Simulation summary

CaPdSeO6 (P312), (11-20) surface, 7.5 Å film by HISS => ionization energy 8.23 eV
ScCuSe2, slab model of the (110) surface, about 11 Å thick (on the ordered crystal's own axes) by r2SCAN => ionization energy 5.30 eV
orthorhombic CsMnO4 (Pnma), (001) surface, 7.9 Å film by HISS+SOC => ionization energy 9.02 eV
GdS2 (P21/c, #14), (001) surface plane, 3.9 Å film by PBEsol+SOC => ionization energy 6.07 eV
ordered In0.5Ga0.5Se (C2/m, #12), ultrathin sheet, 2 layers by PBEsol+D3 => ionization energy 5.41 eV
CaMgSi2P4 (I-4), (100) surface, 15.8 Å film by r2SCAN => ionization energy 5.51 eV
Sr2FeTaO6, slab model of the (010) surface, about 11 Å thick, with S for the outermost O by HSE06 (remark: doubtful: the result may owe much to the strain of another method's geometry) => ionization energy 6.94 eV
CsLiTiF6 (P312), (11-20) surface, 5.3 Å film by MS-B86bl => ionization energy 8.62 eV
K2CuCoH6, slab model of the (11-20) surface, about 11 Å thick (on the ordered crystal's own axes), with Cl for the outermost H by HISS => ionization energy 6.64 eV
RaAgPoF (P4/nmm, #129), (100) surface plane, 9.4 Å film by HSE06 => ionization energy 3.94 eV
TaOI2 (C2/m, #12), ultrathin sheet, 1 layer by HSE06+D3 => ionization energy 5.65 eV
Rb2HfCl6, slab model of the (10-11) surface, about 12 Å thick ({111} on the underlying cubic axes), with Cs for the outermost Rb by HSE12 => ionization energy 7.90 eV
In2S3 (Imm2, #44), (110) surface plane, 11.2 Å film by PBEsol+D3(BJ) => ionization energy 6.50 eV
In2MnTeO8 (Cmmm, #65), (010) surface plane, 10.4 Å film by r2SCAN+rVV10 => ionization energy 7.43 eV
TiSnS4 (Imma, #74), (110) surface plane, 7.5 Å film by r2SCAN => ionization energy 6.39 eV
KCrS2 (P-3m1), (10-10) surface, 12.4 Å film by HSE06 => ionization energy 4.66 eV
GaAl4AsSb4 (Imm2, #44), (100) surface plane, 6.4 Å film by HSEsol => ionization energy 5.40 eV
In2SSe2, ultrathin sheet by r2SCAN => ionization energy 6.48 eV
CBiO3 (R-3m), sheet, 2 layers by LDA => ionization energy 5.73 eV
YScIn2N4 (P4mm), (110) surface, 4.7 Å film by PBEsol => ionization energy 3.86 eV
ordered Ge0.25Si0.75 (P-4m2, #115), (100) surface plane, 9.7 Å film, hydrogen-capped by PBEsol => ionization energy 4.56 eV
K2MnCl4Br2 (I4/mmm, #139), (101) surface plane, 5.7 Å film by HSE06 => ionization energy 7.29 eV
Cs3VO2S2 (Imm2, #44), (100) surface plane, 13.0 Å film by PBEsol => ionization energy 4.19 eV
RbMoPO5Cl (P4/nmm, #129), (100) surface plane, 9.7 Å film by LDA => ionization energy 4.86 eV
MgZn2SSe2 (P3m1, #156), (11-20) surface plane, 6.0 Å film by HSE06 => ionization energy 6.48 eV
CaZnPH (P63mc, #186), (11-20) surface plane, 4.0 Å film by BLYP => ionization energy 4.23 eV
NiS2 (P21/c, #14), ultrathin sheet, 4 layers by optB88-vdW => ionization energy 5.03 eV
Sn3O4 (P21/c, #14), ultrathin sheet, 1 layer by HSEsol => ionization energy 5.90 eV
Y2AsSb (P63/mmc), (11-20) surface, 4.2 Å film by HSEsol (remark: doubtful: this k-mesh is coarse for a metal) => ionization energy 5.40 eV
CsRbSb2S4 (C2, #5), (100) surface plane, 19.7 Å film by r2SCAN => ionization energy 4.64 eV
AsP5 (Cm, #8), ultrathin sheet, 2 layers by sX-LDA (remark: doubtful) => ionization energy 5.30 eV
ThNI, ultrathin sheet by HSE06 => ionization energy 6.66 eV